Calculated properties

InGaZnO<sub>4</sub> with an amorphous structure, O atom (bonded to 2 In, 1 Ga and 1 Zn; 2.79 Å from the defect) at an O vacancy holding one H (charge +1; as H on metal; the missing O was bonded to 2 Ga and 1 Zn; nearest metals Ga at 1.8 Å, Zn at 2.0 Å, Ga at 2.8 Å, Zn at 3.2 Å and In at 3.3 Å) by r2SCAN (remark: not checked against measurements; a learned potential made the glass; without the cell's charged background, about 0.2 eV higher per unit of positive charge; with the core hole its sign may differ) -> initial-state chemical shift of the O 1s binding energy from its mean in the defect-free film 0.34 eV, change in the atom's initial-state O 1s binding energy on introducing the defect 0.17 eV